DFT results

Within MACE-MPA-0 (machine-learned potential), a (111)-oriented vacancy-ordered double perovskite cesium tin(IV) bromide surface (Fm3̄m) (6.2 Å film) is found to have a surface energy of 0.06 J/m².